cubic silicon carbide (F4̄3m), arsenic on the silicon sublattice at the Si-core 90° Shockley partial dislocation, Burgers vector 1/6⟨112⟩, line along ⟨110⟩, glide plane (111), core structure: glide set, with the double-period reconstruction, one defect per 12.3 Å of line; r2SCAN; shortest interatomic distance from As in the bulk crystal (charge state +1): 1.93 Å; Löwdin atomic charge on As in the bulk (q = +1): 1.17 e
H/WSi₂(112) (tetragonal, Si termination, F precoverage 12.1 nm⁻²), surface cell area 1.24 nm²; rev-vdW-DF2 (remark: the surface itself rearranges; the layer has a lower arrangement that the search missed; the search may have missed a lower arrangement of the layer; may include a further rebuilding of the surface); shortest H–Si bond length between adsorbate and surface: 1.55 Å
bond scission of adsorbed MoHF₅ that gives MoF₅* and H* on molybdenum (110); r2SCAN+rVV10//rev-vdW-DF2 (remark: the same calculation in rev-vdW-DF2 missed its lab check; the saddle is mainly another motion than the bond's breaking); activation energy from the adsorbed reactant: 0.51 eV
palladium segregated at the Cu(001)∥TiN(001) coincidence interface, solute coverage 1 atom per 0.83 nm², 13:9 coincidence cell, 33.7° rotation, TiN strained 1.5% and 1.5%; r2SCAN (remark: not checked against measurements; an idealized interface, with no sites tried inside the TiN); solute segregation energy to the lowest-energy site from a substitutional site in bulk Cu (negative if bound): -0.39 eV
a free-standing (110) film of 6 cation layers cut from tetragonal (P42/nmc) ZrO2, indexed on a 3.6 × 3.6 × 5.2 Å cell, with 2 HF taken up on each face per 26 Å² cell; one-shot HSE06 on r2SCAN+rVV10 orbitals and geometries (remark: not checked against measurements; the bare film is only metastable; it may have no barrier to the lower form; only metastable); total-energy change on adsorption per HF added to the pristine slab (negative if stabilizing): -2.231 eV
Si–N bond cleavage by OH⁻ at SiF₂-NH in the SiF₂NH(SiH₂NH) ring (silicon nitride cluster model) in aqueous solution, 1 M etchant, 3 more waters treated explicitly, associative channel; PBE0-D3(BJ)/SMD//B3LYP-D4 (remark: this method missed its lab check; the change with temperature is unreliable; ωB97M-V's Si-N barriers are far below those from measured etch rates); log10 of the pseudo-first-order Eyring rate constant per bond in s⁻¹ at 80 °C and 1 mol/L etchant: 5.6
bare (111) slab of bixbyite-phase In₂O₃, O atom (bonded to H and C, and to In of the surface; donating an H bond to O) of intact adsorbed iPrOH, adsorbed at an areal density of 0.56/nm²; r2SCAN on r2SCAN+rVV10 geometries; ground-state Bader charge of O: -1.24 e; final-state Bader charge of O, including the core-hole charge: -0.78 e; increase in the adsorbate's Bader electron population with the core hole (an overestimate of the charge transfer): 0.20
β-gallium oxide (C2/m), Li-on-Ga substitution next to a F-on-O substitution, charge +1, spin 1, on the Ga site with 4 O at a mean 1.84 Å and the O site with 3 Ga at a mean 1.91 Å, about Cs symmetry, nucleus: Ga with 4 O at 1.83 to 1.86 Å, 3.31 Å from the atom with the most spin, mean of 2 alike; DD-PBE0 on HSE06 geometries (remark: the isotropic part lacks core polarization); isotropic hyperfine parameter a(⁶⁹Ga): -8.49 MHz; dipolar hyperfine coupling T(⁶⁹Ga) (A∥ = A_iso + 2T): 0.26 MHz
MgO (Fm-3m), F on O's site next to F on O's site, charge +1, spin 1/2, about D2h symmetry, nucleus: O with 6 Mg at 2.02 to 2.14 Å, 2.02 Å from the atom with the most spin, mean of 4 alike; r2SCAN on HSE06 geometries (remark: this charge is never the stable one); spin density integrated over the atom's Voronoi cell: 0.006 electrons
polar o-Hf₀.₅Zr₀.₅O₂ with 12.5% of the cations replaced by Ce, biaxially strained (-2%) (111) film, single Hf₁₄Zr₁₄Ce₄O₆₄ SQS, coherent polarization reversal by exchange of the polar and nonpolar spacer layers; r2SCAN (remark: the same calculation in r2SCAN+rVV10 missed its lab check; real films switch at far lower fields); Ec (intrinsic, max. path slope, forward): 6.3 MV/cm; theoretical intrinsic coercivity from the steepest slope of the polarization-reversal path, backward: 3.8 MV/cm
amorphous Ga-Zn oxide (Ga:Zn = 2:1), O atom (bonded to 2 Ga and 1 Zn; 3.08 Å from the defect) at an O vacancy (charge +2; the missing O was bonded to 2 Ga and 1 Zn; nearest metals Ga at 2.3 Å, Ga at 2.5 Å, Ga at 2.6 Å, Zn at 3.1 Å and Ga at 3.4 Å); LAK on r2SCAN geometries (remark: such values missed their lab check; a learned potential made the glass); ¹⁷O QCC (C_Q): -5.68 MHz
amorphous In-Ga oxide (In:Ga = 1:5), Ga atom (bonded to 4 O; 3.94 Å from the defect) at interstitial H (charge -1; as H on metal; nearest metals In at 1.7 Å, Ga at 2.3 Å, Ga at 2.7 Å, Ga at 2.9 Å and Ga at 3.0 Å); HSE06 on r2SCAN geometries (remark: such values missed their lab check; a learned potential made the glass; usually not the lowest form at this charge; includes a lasting rearrangement of the glass); gallium-71 quadrupolar coupling C_Q: -15.2 MHz
SiH₄ adsorbed on Si-terminated NbSi₂(101̄2) precovered with 5.2 I per nm², surface cell area 1.53 nm²; rev-vdW-DF2 (remark: this method missed its lab check on clean surfaces; the layer rearranges into a higher form than its reference, and a lower one may exist); ΔE_ads (negative for stable adsorption): -0.35 eV
CH₃CHCHC(CH₃)O adspecies on the Al termination of NiAl(100); rev-vdW-DF2 (remark: this method missed its lab check); ΔE_ads (negative for stable adsorption): -3.36 eV; E_form (ref. CH₄(g), H₂O(g), H₂(g)): 2.04 eV
gas-phase oxidative-addition pathway from MoI₄ + N₂H₄ to Mo(NH₂)₂I₄; r2SCAN-D4//ωB97X-D3(BJ) (remark: the same calculation in ωB97M-V missed its lab check on activation energies; a lower saddle may exist); H(TS) − H(separated reactants) at 298 K for triplet step 2 of 2: 27.2 kJ mol⁻¹
cubic AlGa₃P₄ (P4̄3m), Rh-on-Al substitution, ordered alloy; HSE06 (remark: a lower state may be missing; a charge may not be stable); ZPL energy for electron capture by the +1 charge state: 1.42 eV; reorganisation energy λ for electron capture by a centre of charge +1: 0.24 eV; average phonon energy for electron capture in charge state +1: 27 meV; lower bound on the HR factor for electron capture at charge +1: 8.7; classical ΔEb for nonradiative electron capture at charge +1: 1.47 eV; emission peak energy for radiative electron capture in charge state +1: 1.18 eV
wurtzite aluminum nitride, Ti-on-Al substitution next to a Sc-on-Al substitution, ground-state configuration in each charge state; HSE06 (remark: not checked against measurements); thermodynamic transition level ε(+1/0) relative to the valence band maximum at a hydrostatic volumetric strain of -1.5%: 3.565 eV; thermodynamic transition level ε(+1/0) relative to the valence band maximum at a hydrostatic volumetric strain of +1.5%: 3.491 eV; (+1/0) charge transition level above the VBM at -2% biaxial strain in the (001) plane: 3.842 eV; (+1/0) charge transition level above the VBM at +2% biaxial strain in the (001) plane: 3.207 eV; CTL (+1/0) from the valence band edge at -1% strain, [100] uniaxial loading, most favourable orientation: 3.586 eV; CTL (+1/0) from the valence band edge at +1% strain, [100] uniaxial loading, most favourable orientation: 3.458 eV
gas-phase oxidative addition WCp2 + Cl2 → WCp2Cl2; PW6B95-D3(BJ)//ωB97X-D3(BJ) (remark: the same calculation in ωB97M-V missed its lab check on activation energies; strong spin-orbit coupling is left out); Δ‡H at 298 K (triplet PES, referenced to separated reactants): -11.6 kJ mol⁻¹
clean (0001) surface of titanium, C atom (in C5HF4O2; bonded to 2 C and O, and to Ti of the surface) of reacted hexafluoroacetylacetone (enol) (split into C5HF4O2 (on Ti), 2 × F (on Ti) and H (on Ti)), adsorbed at an areal density of 0.84/nm²; r2SCAN on r2SCAN+rVV10 geometries (remark: other products may be lower); ground-state Bader charge of C: 0.70 e; final-state Bader charge of C, including the core-hole charge: -0.70 e; increase in the adsorbate's Bader electron population with the core hole (an overestimate of the charge transfer): 0.68
Y₂O₃ in the amorphous state, reaction Y-O + NH3 → Y-NH2 + H-O of one molecule with one Y-O bond, encounter complex before reaction at one 2.19 Å bond selected for a low-lying TS, attacked Y centre with 6 O ligands, departing O linked to 3 Y at 113° and 124° to that bond; r2SCAN+rVV10 (remark: a learned potential made the glass; other bonds change too); Bader atomic charge Q of the attacked yttrium centre: 2.18 e; q_Bader(leaving O): -1.44 e; partial charge (Bader) on the molecule's N: -1.41 e; q_Bader(transferred H): 0.48 e
cubic rhodium (Fm3̄m), (111) cleavage through a layer of substitutional W on Rh sites, 1 W per 4 primitive in-plane unit cells (planar density 4.0 × 10¹⁴ cm⁻²), electrically neutral cell, fracture plane between layers initially 2.19 Å apart; RPBE on rescaled r2SCAN geometries (remark: the same calculation in r2SCAN missed its lab check; may be of another magnetic state); change in relaxed cleavage energy per tungsten atom (energy of segregation from the crystal to the cleaved surface, negative means embrittlement): 0.62 eV; relaxed (W_sep − W_sep,pure)/W_sep,pure: 10.6 %
cubic gold (Fm3̄m), K on a lattice site; optB86b-vdW on r2SCAN geometries (remark: not checked against measurements); heat of solution of K from bulk potassium: 0.57 eV
SiCO glass without hydrogen (carbon content 9 at.%, represented by Si₄₂C₁₀O₆₄), reaction Si-C + H2S → Si-SH + H-C of one molecule with one Si-C bond, at one 1.94 Å bond picked for a low transition state, with the attacked Si bonded to 3 O and 1 C, and the leaving C to 4 Si at angles of 106°, 110° and 114° to the bond, in the product; r2SCAN+rVV10 (remark: the glass is a bond-switching model); Si–C distance for the scissile bond (attacked to departing atom): 3.31 Å; distance of the molecule's sulfur atom from the attacked silicon atom: 2.10 Å; distance between the S of the molecule and the transferred H: 2.86 Å; distance between the leaving C and the transferred H: 1.09 Å
reaction Ni(tmeda)Cl* → Ni(tmeda)* + Cl* on Ni(111), tmeda: tetramethylethylenediamine; harmonic transition-state theory on optB88-vdW//rev-vdW-DF2 (remark: the same calculation in rev-vdW-DF2 missed its lab check on barriers); log10 of the rate constant of the forward reaction in s⁻¹ at 200 °C: 12.1; log10 of the rate constant of the forward reaction in s⁻¹ at 300 °C: 12.1; log10 of the rate constant of the forward reaction in s⁻¹ at 400 °C: 12.2; base-10 logarithm of the per-site reverse rate constant in s⁻¹ at 300 °C and unit coverages: 10.8